Simulation summary

formula & system & theory & remark & result \\
\hline
F-43m InP containing 6.1×10²⁰ cm⁻³ of Si_P defects (3.12% of P sites) & periodically repeated neutral impurity, at the pure host's r2SCAN+rVV10 lattice constants, SOC not included & HSE06 on r²SCAN geometries & not checked against measurements & E$_{VBM}$ − E$_F$ of the pure host at equal hole concentration with a homogeneous compensating background charge 0.185 eV \\
F-43m SiGe containing 8.7×10²⁰ cm⁻³ of Ga_Ge defects (3.7% of Ge sites) & ordered alloy, neutral dopants in a periodic supercell, undoped r2SCAN lattice parameters, without SOC & TASK on r²SCAN geometries & not checked against measurements & hole Fermi energy measured down from the top of the valence band 0.363 eV; E$_{CBM}$ − E$_F$ 1.394 eV \\
2H-WS2 (P63/mmc) with P on 1.56% of the S sites (5.7×10²⁰ cm⁻³) & bulk layered crystal, periodic array of neutral dopants, at the undoped r2SCAN+rVV10 lattice, no spin-orbit coupling & TASK on r²SCAN+rVV10 geometries & not checked against measurements & E$_{VBM}$ − E$_F$ of the pure host at equal hole concentration with a homogeneous compensating background charge 0.371 eV \\
Si3Ge (P-4m2) with Ga on 12.5% of the Ge sites (1.5×10²¹ cm⁻³) & ordered alloy, periodic array of neutral dopants, at the undoped r2SCAN lattice, no spin-orbit coupling & LAK on r²SCAN geometries & not checked against measurements & hole Fermi energy measured down from the top of the valence band 0.400 eV; E$_{CBM}$ − E$_F$ 1.258 eV \\
P-substituted 2H-WS$_2$ (P63/mmc, 2.08% of S replaced, N_P = 7.7×10²⁰ cm⁻³) & non-SOC calculation, bulk layered phase, ordered array of charge-neutral dopants, undoped lattice constants from r2SCAN+rVV10 & LAK on r²SCAN+rVV10 geometries & not checked against measurements & E$_{VBM}$ − E$_F$ of the pure host at equal hole concentration with a homogeneous compensating background charge 0.437 eV \\
F-43m GaAs containing 6.9×10²⁰ cm⁻³ of Ge_As defects (3.12% of As sites) & neutral dopants on a regular lattice, r2SCAN cell of the dopant-free crystal, SOC off & r2SCAN & not checked against measurements & E$_{VBM}$ − E$_F$ of the pure host at equal hole concentration with a homogeneous compensating background charge 0.224 eV \\
In-substituted SiGe (F-43m, Si-site dopant fraction 6.25%, dopant concentration 1.5×10²¹ cm⁻³) & ordered alloy, neutral dopants in a periodic supercell, undoped r2SCAN lattice parameters, without SOC & TASK on r²SCAN geometries & not checked against measurements & depth of E$_F$ below the valence-band edge for rigid undoped-host bands with the same hole count 0.501 eV; N(E$_F$) of the undoped host with rigid bands at the same hole concentration 5e+21 per eV per cm³ \\
hexagonal MoSe$_2$ (2H, P63/mmc) with 12.5% Ta occupancy of the Mo site (2.0×10²¹ Ta atoms/cm³) & non-SOC calculation, bulk layered phase, ordered array of charge-neutral dopants, undoped lattice constants from r2SCAN+rVV10 & r²SCAN on r²SCAN+rVV10 geometries & not checked against measurements & depth of E$_F$ below the valence-band edge for rigid undoped-host bands with the same hole count 0.466 eV; N(E$_F$) of the undoped host with rigid bands at the same hole concentration 1.3e+22 per eV per cm³ \\
In-substituted Si$_3$Ge (P-4m2, 4.17% of the Si sublattice, dopant concentration 1.5×10²¹ cm⁻³) & ordered alloy, periodic array of neutral dopants, site beside 2 Si and 2 Ge, at the undoped r2SCAN lattice, site symmetry mm2, no spin-orbit coupling & r2SCAN & not checked against measurements; another form is close in energy, and other methods may prefer it & hole Fermi energy measured down from the top of the valence band 0.379 eV; E$_{CBM}$ − E$_F$ 0.734 eV \\
As-substituted 2H-MoSe$_2$ (P63/mmc, 2.08% of Se replaced, N_As = 6.7×10²⁰ cm⁻³) & non-SOC calculation, bulk layered phase, ordered array of charge-neutral dopants, undoped lattice constants from r2SCAN+rVV10 & HSE06 on r²SCAN+rVV10 geometries & not checked against measurements & depth of E$_F$ below the valence-band edge for rigid undoped-host bands with the same hole count 0.303 eV; N(E$_F$) of the undoped host with rigid bands at the same hole concentration 5e+21 per eV per cm³ \\
GaAs (F-43m) with Be on 3.7% of the Ga sites (8.1×10²⁰ cm⁻³) & periodic array of neutral dopants, at the undoped r2SCAN lattice, no spin-orbit coupling & TASK on r²SCAN geometries & not checked against measurements & depth of E$_F$ below the valence-band edge for rigid undoped-host bands with the same hole count 0.263 eV; N(E$_F$) of the undoped host with rigid bands at the same hole concentration 4.9e+21 per eV per cm³ \\
Ga-doped 4H-SiC (P6₃mc, 0.781% of Si sites substituted, 3.8×10²⁰ cm⁻³) & neutral dopant in a periodic supercell, hexagonal site with 4 C neighbors, undoped r2SCAN lattice parameters, 3m site symmetry, without SOC & TASK on r²SCAN geometries & not checked against measurements; another form is close in energy, and other methods may prefer it & depth of E$_F$ below the valence-band edge for rigid undoped-host bands with the same hole count 0.087 eV; N(E$_F$) of the undoped host with rigid bands at the same hole concentration 6.5e+21 per eV per cm³ \\
GaAs (F-43m) with Be on 3.12% of the Ga sites (6.9×10²⁰ cm⁻³) & periodic array of neutral dopants, at the undoped r2SCAN lattice, no spin-orbit coupling & r2SCAN & not checked against measurements & depth of E$_F$ below the valence-band edge for rigid undoped-host bands with the same hole count 0.225 eV; N(E$_F$) of the undoped host with rigid bands at the same hole concentration 4.7e+21 per eV per cm³ \\
Ga-substituted SiGe (F-43m, Ge-site dopant fraction 6.25%, dopant concentration 1.5×10²¹ cm⁻³) & ordered alloy, neutral dopants in a periodic supercell, undoped r2SCAN lattice parameters, without SOC & LAK on r²SCAN geometries & not checked against measurements & E$_{VBM}$ − E$_F$ of the pure host at equal hole concentration with a homogeneous compensating background charge 0.440 eV \\
SiGe (F-43m) with Al on 3.12% of the Si sites (7.3×10²⁰ cm⁻³) & ordered alloy, periodic array of neutral dopants, at the undoped r2SCAN lattice, no spin-orbit coupling & r2SCAN & not checked against measurements & depth of E$_F$ below the valence-band edge for rigid undoped-host bands with the same hole count 0.296 eV; N(E$_F$) of the undoped host with rigid bands at the same hole concentration 4e+21 per eV per cm³ \\
GaN (P63mc) with Zn on 2.08% of the Ga sites (9.2×10²⁰ cm⁻³) & periodic array of neutral dopants, at the undoped r2SCAN lattice, no spin-orbit coupling & TASK on r²SCAN geometries & not checked against measurements & depth of E$_F$ below the valence-band edge for rigid undoped-host bands with the same hole count 0.136 eV; N(E$_F$) of the undoped host with rigid bands at the same hole concentration 1.1e+22 per eV per cm³ \\
F-43m SiGe containing 3.7×10²⁰ cm⁻³ of In_Ge defects (1.56% of Ge sites) & ordered alloy, neutral dopants in a periodic supercell, undoped r2SCAN lattice parameters, without SOC & r2SCAN & not checked against measurements & depth of E$_F$ below the valence-band edge for rigid undoped-host bands with the same hole count 0.190 eV; N(E$_F$) of the undoped host with rigid bands at the same hole concentration 3e+21 per eV per cm³ \\
GaAs (F-43m) with Cd on 6.25% of the Ga sites (1.4×10²¹ cm⁻³) & periodic array of neutral dopants, at the undoped r2SCAN lattice, no spin-orbit coupling & TASK on r²SCAN geometries & not checked against measurements & E$_{VBM}$ − E$_F$ of the pure host at equal hole concentration with a homogeneous compensating background charge 0.362 eV \\
boron-doped silicon (Fd-3m) with a substitutional dopant concentration of 3.9×10²⁰ cm⁻³ (0.781 at.%) & neutral dopants on a regular lattice, r2SCAN cell of the dopant-free crystal, SOC off & r2SCAN & not checked against measurements & hole Fermi energy measured down from the top of the valence band 0.164 eV; E$_{CBM}$ − E$_F$ 0.932 eV \\
Ge (Fd-3m) with Tl on 1.56% of the Ge sites (6.8×10²⁰ cm⁻³) & periodic array of neutral dopants, at the undoped r2SCAN lattice, no spin-orbit coupling, conduction band edge taken at L & HSE06 on r²SCAN geometries & not checked against measurements & E$_{VBM}$ − E$_F$ of the pure host at equal hole concentration with a homogeneous compensating background charge 0.326 eV \\
hexagonal MoSe$_2$ (2H, P63/mmc) with 6.25% As occupancy of the Se site (2.0×10²¹ As atoms/cm³) & non-SOC calculation, bulk layered phase, ordered array of charge-neutral dopants, undoped lattice constants from r2SCAN+rVV10 & r²SCAN on r²SCAN+rVV10 geometries & not checked against measurements; the sampled k-points may miss some valleys & E$_{VBM}$ − E$_F$ of the pure host at equal hole concentration with a homogeneous compensating background charge 0.464 eV \\
Si3Ge (P-4m2) with Al on 3.12% of the Ge sites (3.8×10²⁰ cm⁻³) & ordered alloy, periodic array of neutral dopants, at the undoped r2SCAN lattice, no spin-orbit coupling & HSE06 on r²SCAN geometries & not checked against measurements & E$_{VBM}$ − E$_F$ of the pure host at equal hole concentration with a homogeneous compensating background charge 0.186 eV \\
Ge-substituted InP (F-43m, P-site dopant fraction 6.25%, dopant concentration 1.2×10²¹ cm⁻³) & periodically repeated neutral impurity, at the pure host's r2SCAN+rVV10 lattice constants, SOC not included & LAK on r²SCAN geometries & not checked against measurements & hole Fermi energy measured down from the top of the valence band 0.194 eV; E$_{CBM}$ − E$_F$ 1.626 eV \\
GaAs (F-43m) with Zn on 6.25% of the Ga sites (1.4×10²¹ cm⁻³) & periodic array of neutral dopants, at the undoped r2SCAN lattice, no spin-orbit coupling & LAK on r²SCAN geometries & not checked against measurements & E$_{VBM}$ − E$_F$ of the pure host at equal hole concentration with a homogeneous compensating background charge 0.340 eV \\